HSE06 on r2SCAN geometries predicts that an O atom (neighbours Ga at 1.88 Å (which has 3 O), Ga at 1.89 Å (4 O), In at 2.16 Å (5 O); 2.55 Å from the defect) at interstitial H (charge -1; as H on metal; nearest metals Ga at 1.6 Å, In at 2.1 Å, Zn at 2.6 Å, Zn at 3.2 Å and Zn at 3.3 Å) in InGaZnO4 quenched into the amorphous state at 3 K ps⁻¹ (remark: such values missed their lab check; a learned potential made the glass; usually not the lowest form at this charge; includes a lasting rearrangement of the glass) has a nuclear quadrupole coupling constant C_Q of ¹⁷O of 5.41 MHz and an EFG asymmetry parameter η of 0.58.